First-principles data

According to HSE06@PBE, SnSeS [Imma, no. 74] has a calculated minimum direct band gap of 1.057 eV.

As measured, Y2O3 (cubic, Ia-3) has a band gap of 5.6 eV. At the HSE06 level, Y2O3 [R-3c, no. 167] shows a calculated minimum direct band gap of 6.161 eV.